{"formula": "polar o-phase (Pca21) Hf0.5Zr0.5O2 (001) film with 6 layers of metal ions and vacuum on both sides", "case": "polar axis c, Hf and Zr in alternate planes, 1×2 cell, with 2 × (OH⁻ added on the positive face and H⁺ added on the negative face), doped with 1 La for Hf and 1 interstitial H per 53 Å² cell, dopants in the middle layers", "xc": "PBEsol on r2SCAN+rVV10 geometries", "remark": "not checked against measurements; includes a lasting rearrangement of the host", "solution energy E_sol referenced to h-La2O3, H2O and m-HfO2 [eV per La]": -0.162}
{"formula": "a free-standing (100) film of 6 cation layers cut from polar orthorhombic (Pca21) ZrO2", "case": "polar axis c, 1×2 cell, bare, doped with 1 La for Zr and 1 interstitial H per 51 Å² cell, dopants in the outermost cation layer", "xc": "r2SCAN+rVV10", "remark": "not checked against measurements; the doped film is only metastable", "solution energy E_sol referenced to h-La2O3, H2O and m-ZrO2 [eV per La]": -1.907, "change in E_vac(dopant side) − E_vac(far side) due to doping [eV]": -0.90}